First-principles data

Within DFT (r2SCAN), BiTiRuO6 (P312, no. 149) (evaluated at temperature T = 300 K) is found to have a phonon frequency below which 50% of the heat is carried for a grain size of 100 nm of 81 cm^-1 and a phonon frequency below which 90% of the heat is carried for a grain size of 100 nm of 305 cm^-1. Within r2SCAN + SOC, holes in hexagonal Na3Sb (remark: The undoped crystal's own electrons and holes change the coefficient by 10 μV/K or more up to 10¹⁸ per cm³ at 900 K, and the second set's often at heavier doping and lower temperature too. Those values hang on the gap, and on giving electrons and holes the same relaxation time. r2SCAN usually makes a gap too narrow. HSE06 gives these bands a gap of 0.85 eV) is found to have a Seebeck coefficient α for a doping density of 1e+18/cm³ at 900 K of 442 μV/K, a Seebeck coefficient α for a doping density of 1e+19/cm³ at 900 K of 508 μV/K, a Seebeck coefficient α for a doping density of 1e+20/cm³ at 900 K of 319 μV/K and a Seebeck coefficient α for a doping density of 1e+21/cm³ at 900 K of 154 μV/K. Bi3InTe6 (R3m, no. 160) was studied in HSE06 + SOC, where its σ/τ at zero doping and T = 300 K equals 0.73 ×10¹⁸ per Ω m s, its σ/τ at zero doping and T = 600 K equals 1.9 ×10¹⁸ per Ω m s and its σ/τ at zero doping and T = 900 K equals 3.3 ×10¹⁸ per Ω m s. Within r2SCAN+rVV10, YAsS4 (P-1, no. 2) (evaluated at temperature T = 600 K) is found to have a lattice contribution to the thermal conductivity of 1.2 W/mK, a κL (isotopically pure) of 1.2 W/mK, a lattice thermal conductivity at a grain size of 100 nm of 1.0 W/mK, a lattice thermal diffusivity (D_lat) of 0.75 mm²/s, a CV/V of 1.64 MJ/(m³ K) and a heat-capacity-weighted anharmonic phonon linewidth as a percentage of frequency of 3.9. Within r2SCAN and r2SCAN+rVV10, Ag3NbTe2Se2 (Cmm2) is found to have a largest component of the Pockels tensor of 1.17 pm/V, a maximum electro-optic figure of merit n³r of 18.9 pm/V and a highest n³r normalized by the relative permittivity in the field direction of 2.71 pm/V. Within DFT (r2SCAN), In6TeO12 (R-3, no. 148) is found to have an upper limit of the phonon spectrum of 726 cm^-1, a phonon band center of 345 cm^-1, a Debye temperature θD from the average phonon frequency of 662 K, a widest phononic band gap of 13 cm^-1, a phonon zero-point energy EZP of 64.2 meV per atom and a cv at 298 K of 0.364 kJ/(kg K). Cd3ZnO4 (P-43m, no. 215) was studied in DFT (r2SCAN), where its avg. on-site spring constant k of Cd equals 147 N/m, its avg. on-site spring constant k of Zn equals 156 N/m and its avg. on-site spring constant k of O equals 164 N/m. Ir3Si (I4/mcm, no. 140) was studied in DFT (r2SCAN), where its temperature coefficient of resistivity at 300 K equals 0.36 % per K, its electrical resistivity at 77 K equals 12 uOhm cm, its resistivity of a 8 nm nanowire along the most favorable of the three axes at 300 K equals 82 uOhm cm, its 300 K current-weighted mean free path of conduction electrons equals 3.0 nm, its Drude scattering time τ at 300 K equals 9.3 fs and its electronic thermal conductivity κe at 300 K estimated using the Wiedemann-Franz law equals 9.3 W/mK. Within r2SCAN+rVV10, MnFeS2 (P-4m2, no. 115) is found to have a r.m.s. amplitude of thermal vibration of Mn along the c-axis at T = 298 K of 0.161 Å, a u_rms,⊥c(Mn, 298 K) of 0.090 Å, a r.m.s. amplitude of thermal vibration of Fe along the c-axis at T = 298 K of 0.160 Å, a u_rms,⊥c(Fe, 298 K) of 0.091 Å, a r.m.s. amplitude of thermal vibration of S along the c-axis at T = 298 K of 0.130 Å and a u_rms,⊥c(S, 298 K) of 0.107 Å. Within DFT (r2SCAN), Mg3MnNi2 (Fd-3m, no. 227) is found to have a vibrational contribution to the free energy at 50 K of 38 meV per atom, a vibrational contribution to the free energy at 100 K of 36 meV per atom, a vibrational contribution to the free energy at 200 K of 22 meV per atom, a vibrational contribution to the free energy at 298 K of -2 meV per atom, a vibrational contribution to the free energy at 600 K of -118 meV per atom and a vibrational contribution to the free energy at 1000 K of -330 meV per atom. Cu3VTe3S (R3m, no. 160) was studied in DFT (r2SCAN), where its r.m.s. amplitude of thermal vibration of Cu along the c-axis at T = 298 K equals 0.120 Å, its u_rms,⊥c(Cu, 298 K) equals 0.114 Å, its r.m.s. amplitude of thermal vibration of V along the c-axis at T = 298 K equals 0.091 Å, its u_rms,⊥c(V, 298 K) equals 0.084 Å, its r.m.s. amplitude of thermal vibration of Te along the c-axis at T = 298 K equals 0.107 Å and its u_rms,⊥c(Te, 298 K) equals 0.099 Å. Bi2Sn2Te5 (P-3m1) was studied in r2SCAN+rVV10, where its vibrational contribution to the free energy at 50 K equals 14 meV per atom, its vibrational contribution to the free energy at 100 K equals 4 meV per atom, its vibrational contribution to the free energy at 200 K equals -30 meV per atom, its vibrational contribution to the free energy at 298 K equals -76 meV per atom, its vibrational contribution to the free energy at 600 K equals -262 meV per atom and its vibrational contribution to the free energy at 1000 K equals -569 meV per atom. Within DFT (r2SCAN), ZrSi2O6 (C2/c, no. 15) is found to have a maximum polar LO phonon wavenumber of 1186 cm^-1. SnGeSe4 (P-42c, no. 112) (evaluated at temperature T = 300 K) was studied in r2SCAN+rVV10, where its intragranular κ_lat along the a axis (grain size 100 nm) equals 1.2 W/mK, its phonon thermal conductivity in the b direction inside one 100 nm grain equals 1.2 W/mK and its intragrain lattice thermal conductivity along c for a grain size of 100 nm equals 1.4 W/mK. Within DFT (r2SCAN), PrSn2 (Cmmm, no. 65) is found to have a temperature coefficient of resistivity at 300 K of 0.34 % per K, an electrical resistivity at 77 K of 6.4 uOhm cm, a resistivity of a 8 nm nanowire along the most favorable of the three axes at 300 K of 44 uOhm cm, a 300 K current-weighted mean free path of conduction electrons of 6.7 nm, a Drude scattering time τ at 300 K of 8.3 fs and an electronic thermal conductivity κe at 300 K estimated using the Wiedemann-Franz law of 24 W/mK. Experiment gives AgVO3 (orthorhombic) a density of 5200 kg/m³. α-AgVO3 (C2/c, no. 15) was studied in DFT (r2SCAN), where its hull distance equals 5 meV per atom, its cohesion energy equals 5.06 eV/atom and its D_calc equals 4.76 g/cm³. Electrons in HfTi2Ni4As4 (Pm) was studied in r2SCAN + SOC (remark: The undoped crystal's own electrons and holes change the coefficient by 10 μV/K or more up to 10²¹ per cm³ at 300 K, up to 10²¹ at 600 K and up to 10²¹ at 900 K, and the second set's often at heavier doping and lower temperature too. Those values hang on the overlap, and on giving electrons and holes the same relaxation time. r2SCAN can close a real gap. HSE06 gives these bands no gap), where its Seebeck coefficient α for a doping density of 1e+18/cm³ at 300 K equals -4 μV/K, its Seebeck coefficient α for a doping density of 1e+19/cm³ at 300 K equals -4 μV/K, its Seebeck coefficient α for a doping density of 1e+20/cm³ at 300 K equals -9 μV/K and its Seebeck coefficient α for a doping density of 1e+21/cm³ at 300 K equals -42 μV/K. SrV2O6 (Pnma, no. 62) was studied in DFT (r2SCAN), where its Sr root mean square displacement (1D RMSD) at 298 K equals 0.088 Å, its V root mean square displacement (1D RMSD) at 298 K equals 0.072 Å and its O root mean square displacement (1D RMSD) at 298 K equals 0.094 Å. Within DFT (r2SCAN), Cu2InAlSe4 (I-4, no. 82) (remark: signs depend on the cell's orientation) is found to have a piezoelectric charge constant (d14) of -2.8 pC/N, a piezoelectric charge constant (d15) of 0.5 pC/N, a piezoelectric charge constant (d31) of -0.2 pC/N and a piezoelectric charge constant (d36) of -3.6 pC/N. γ-Cu3SbS3 was studied in HSE06 + SOC, where its σ/τ at zero doping and T = 900 K equals 6.9e-05 ×10¹⁸ per Ω m s. Within HSE06 + SOC, holes in BeSiAsP (Cc, no. 9) is found to have a Seebeck coefficient α for a doping density of 1e+18/cm³ at 300 K of 465 μV/K, a Seebeck coefficient α for a doping density of 1e+19/cm³ at 300 K of 278 μV/K, a Seebeck coefficient α for a doping density of 1e+20/cm³ at 300 K of 131 μV/K and a Seebeck coefficient α for a doping density of 1e+21/cm³ at 300 K of 44 μV/K. Holes in CaMgGe (Pnma, no. 62) was studied in r2SCAN + SOC (remark: The undoped crystal's own electrons and holes change the coefficient by 10 μV/K or more up to 10¹⁸ per cm³ at 300 K, up to 10¹⁹ at 600 K and up to 10²⁰ at 900 K, and the second set's often at heavier doping and lower temperature too. Those values, of which some even have their sign reversed, hang on the gap, and on giving electrons and holes the same relaxation time. r2SCAN usually makes a gap too narrow. HSE06 gives these bands a gap of 0.27 eV), where its maximum S²σ/τ at 300 K for abs(S) ≥ 100 μV/K equals 2.8 ×10¹⁰ W/(m K² s), its maximum S²σ/τ at 600 K for abs(S) ≥ 100 μV/K equals 14 ×10¹⁰ W/(m K² s) and its maximum S²σ/τ at 900 K for abs(S) ≥ 100 μV/K equals 32 ×10¹⁰ W/(m K² s). Within r2SCAN+U, MgFe2SnO6 (R3, no. 146) (evaluated at temperature T = 600 K) is found to have a third- to second-order force ratio F3/F2 in percent at classical thermal displacements of 20, a % of heat-carrying phonon scattering from 4ph processes of 7 and a wave-like tunneling share of κL in percent of 12. CdZn3Se4 (Amm2, no. 38) was studied in r2SCAN + SOC, where its intrinsic Seebeck coefficient at 900 K with DOS scattering equals -790 μV/K. Within DFT (r2SCAN), gamma0-Li2ZnSiO4 (evaluated at temperature T = 600 K) is found to have a phonon frequency below which 50% of the heat is carried for a grain size of 100 nm of 75 cm^-1 and a phonon frequency below which 90% of the heat is carried for a grain size of 100 nm of 183 cm^-1. Ca2CrZrO6 (P21/c) was studied in r2SCAN+U (remark: without LO-TO splitting), where its highest optical phonon frequency at Γ equals 784 cm^-1. ThAgPO (P4/nmm) was studied in DFT (r2SCAN), where its avg. on-site spring constant k of Th equals 196 N/m, its avg. on-site spring constant k of Ag equals 76 N/m, its avg. on-site spring constant k of P equals 110 N/m and its avg. on-site spring constant k of O equals 137 N/m. Within DFT (r2SCAN), Zr3GaO (Cmcm) is found to have an upper limit of the phonon spectrum of 439 cm^-1, a phonon band center of 213 cm^-1, a Debye temperature θD from the average phonon frequency of 409 K, a widest phononic band gap of 117 cm^-1, a phonon zero-point energy EZP of 39.7 meV per atom and a cv at 298 K of 0.314 kJ/(kg K). BaGa12O19 (P63mc, no. 186) was studied in DFT (r2SCAN), where its powder d_eff equals 0.09 pm/V, its maximum second-order NLO coefficient d for co-polarized fundamental and SH waves equals 0.23 pm/V and its Miller's delta equals 0.004 pm/V. Within DFT (r2SCAN), wurtzite GaP (P63mc, no. 186) is found to have a largest component of the Pockels tensor of 1.89 pm/V, a maximum electro-optic figure of merit n³r of 54.9 pm/V and a highest n³r normalized by the relative permittivity in the field direction of 4.74 pm/V. Within r2SCAN + SOC, GeAs4Se8 (F-43m, no. 216) (remark: The undoped crystal's own electrons and holes change the coefficient by 10 μV/K or more up to 10¹⁸ per cm³ at 600 K and up to 10¹⁹ at 900 K, and the second set's often at heavier doping and lower temperature too. Those values, of which some even have their sign reversed, hang on the gap, and on giving electrons and holes the same relaxation time. r2SCAN usually makes a gap too narrow. HSE06 gives these bands a gap of 0.85 eV) is found to have a S (undoped, 300 K) of -454 μV/K, a S (undoped, 600 K) of -233 μV/K and a S (undoped, 900 K) of -166 μV/K. Within r2SCAN + SOC, holes in Zn2SeS (R3m) is found to have a Seebeck coefficient α for a doping density of 1e+18/cm³ at 300 K of 432 μV/K, a Seebeck coefficient α for a doping density of 1e+19/cm³ at 300 K of 244 μV/K, a Seebeck coefficient α for a doping density of 1e+20/cm³ at 300 K of 114 μV/K and a Seebeck coefficient α for a doping density of 1e+21/cm³ at 300 K of 45 μV/K.